DFT results

Formula	Symmetry	Theory	Shear modulus of elasticity [GPa]	Young's modulus [GPa]	Poisson's ratio (μ)	Mass density [g/cc]	Bulk modulus (K) [GPa]	A_U
TiVIrAl	F-43m, No. 216	r²SCAN	120	297	0.24	9.08	193	0.21